Computed values

crystal  symmetry  functional  elastic Debye temperature [K]
orthorhombic MgCuAl  Imma  PBEsol  494.7
BeZn4S5  I-4m2  BEEF-vdW  392.4
orthorhombic Hf5Mo  Cmmm  PBEsol  245.5
trigonal SrMg2SbBi  P3m1  r2SCAN  245.3
orthorhombic Ga3AlP3Sb  Amm2  GFN1-xTB (tight binding)  334.9
monoclinic Ni5Sn  C2/m  PBEsol  399.5
orthorhombic NbW3  Immm  PET-OMAD-S (machine-learned potential)  320.9
orthorhombic InAsO4  Cmcm  WC  358.9
orthorhombic Sr4SiGeO8  F222  rigid-ion Morse (force field)  326.1
orthorhombic TaNb2W2Mo  Cmmm  PBEsol  331.2
rhombohedral Cs4PI  R-3m  HSE06  87.09
tetragonal Li2ZnPbO4  I-42m  PBEsol  316.2